We ran r2SCAN meta-GGA on Hf2GaC in #194 and found that its strain at the best match to 4H-SiC(0001) that keeps its symmetry is 6.1 %, its smallest cell that fits 4H-SiC(0001) within 2% is 172 Å², its strain at the best simple match to 4H-SiC(0001) that keeps its symmetry is 6.1 % and its strain at the best simple match to 4H-SiC(0001) is 6.1 %. When gamma-Pb3V2O8 is calculated with r2SCAN meta-GGA, the strain at the best match to 4H-SiC(0001) that keeps its symmetry is 6.5 %, the smallest cell that fits 4H-SiC(0001) within 2% is 213 Å², the strain at the best simple match to 4H-SiC(0001) that keeps its symmetry is 6.5 % and the strain at the best simple match to 4H-SiC(0001) is 6.5 %. When Sr3(AsO4)2 in #166 is calculated with r2SCAN meta-GGA, the strain at the best match to 4H-SiC(0001) that keeps its symmetry is 4.6 %, the smallest cell that fits 4H-SiC(0001) within 2% is 107 Å², the strain at the best simple match to 4H-SiC(0001) that keeps its symmetry is 4.6 % and the strain at the best simple match to 4H-SiC(0001) is 4.6 %.